HSE06 predicts that the beryllium-germanium pair (Be_Al–Ge_Al) in wurtzite aluminum nitride (charge +1, spin 1/2, about C1 symmetry, nucleus: Al with 4 N at 1.87 to 1.90 Å, 1.89 Å from the atom with the most spin) (remark: the isotropic part lacks core polarization) has a principal ²⁷Al hyperfine coupling of smallest magnitude of -24.9 MHz, an intermediate-magnitude principal component of A(²⁷Al) of -27.6 MHz and a ²⁷Al principal hyperfine constant Aii (largest in magnitude) of -28.4 MHz. HSE06 gives the germanium-zinc pair (Ge_Al–Zn_Al) in α-aluminium oxide (charge -1, spin 1/2, about C3 symmetry, nucleus: Al with 6 O at 1.85 to 2.00 Å, 3.56 Å from the atom with the most spin, mean of 3 alike) (remark: this charge is never the stable one; the isotropic part lacks core polarization) a principal ²⁷Al hyperfine coupling of smallest magnitude of 2.69 MHz, an intermediate-magnitude principal component of A(²⁷Al) of 3.13 MHz and a ²⁷Al principal hyperfine constant Aii (largest in magnitude) of 5.05 MHz.